Task: estimate the r²SCAN result for AlLa₃Zn₂ (P4/mmm, #123).
Answer: cell volume per atom 26.9 Å³ per atom

Task: estimate the MACE-MPA-0 (machine-learned potential) result for the (110) face of BiInRh (F4̄3m, #216) (t_film = 11.4 Å).
Answer: specific surface energy 0.58 J/m^2

Task: estimate the SCAN0 result for vanadium-site Sn (Sn_{V}) in O₆Ta₂V (P4₂/mnm, #136) (substitution level 1/4) (remark: not the ground state).
Answer: calculated max. energy gap near EF 1.847 eV, calculated electronic gap between occupied and empty levels 1.847 eV, total spin magnetic moment of the cell 9 μ_B and maximum site-projected spin moment 2.608 μ_B

Task: estimate the rVV10 result for S₅Ta (P2₁/m, #11).
Answer: cell volume per atom 22.0 Å³ per atom

Task: estimate the PBEsol result for AlCoTi₂ (R3m, #160).
Answer: cell volume per atom 14.6 Å³ per atom

Task: estimate the r²SCAN result for Fe-site Os (Os_{Fe}) in C₃FeSc₃ (Cmcm, #63) (substitution level 1/4).
Answer: DOS near EF (about ±0.4 eV) 0.451 states/eV per atom, spin polarisation in the vicinity of the Fermi level 0.78 %, total spin magnetic moment of the cell 3.275 μ_B and maximum site-projected spin moment 1.536 μ_B

Q: What does r²SCAN give for the (112̄0) face of BaInPt₂ (R3̄m, #166) (t_film = 9.3 Å) (remark: doubtful)?
A: The DOS near EF (about ±0.2 eV) is 0.402 states/eV per atom.

Task: estimate the r²SCAN result for BaCaO₃Pd (C2/c, #15).
Answer: calculated band gap 0.43 eV

Q: What does LDA give for a neutral Sb vacancy (site 5 of 7) in In7GaAsSb7 (Cm) (48-atom cell, from the pure elements) (remark: doubtful: it includes the strain energy of another functional's geometry)?
A: The defect formation enthalpy ΔHf is 2.49 eV.

Q: What does rVV10 give for Ta-site Cd (Cd_{Ta}) (site 1 of 2) in 6R-tantalum diselenide (substitution level 1/8) (remark: doubtful: the cell isn't fully relaxed)?
A: The energy of substitution is 2.21 eV.

Q: What does r2SCAN+SOC give for In-site Pb (Pb_{In}) in Ag₆AlIn (R3̄, #148) (substitution level 1/4)?
A: The DOS near EF (about ±0.4 eV) is 0.270 states/eV per atom.

Q: What does r²SCAN give for a neutral missing Cu atom (V_{Cu}) in CuPd₂Sn (P4/mmm, #123) (32-atom host supercell)?
A: The DOS near EF (about ±0.4 eV) is 0.362 states/eV per atom.